When NaCl-type ScBi (uniaxial [111] strain of +0.5%) is calculated with PET-MAD-S 1.6 (machine-learned potential), the energy relative to the unstrained cell is 0.013 meV/atom and the uniaxial stress, positive in tension is 0.105 GPa.